r²SCAN on HSE06 geometries gives a N-for-O substitution complexed with a Zr-for-Al substitution in alpha-aluminium oxide in R-3c (charge -1, spin 1/2, about C1 symmetry, nucleus: O with 3 Al at 1.80 to 1.95 Å and 1 Zr at 2.09 Å, 2.09 Å from the atom with the most spin) (remark: in a test radical the isotropic part was over 25% off the all-electron value) an isotropic ¹⁷O hyperfine coupling a of -6.04 MHz and an axial ¹⁷O hyperfine coupling b (A∥ = a + 2b) of -6.54 MHz.
PBE0-D3(BJ)//ωB97X-D3(BJ) predicts that the gas-phase ion-pair formation e⁻ + NbF4(NEtMe) → NbF4⁻ + NEtMe⁺ (rearranged) + e⁻ (remark: not checked against measurements) has a thermochemical threshold energy at 0 K of 6.88 eV.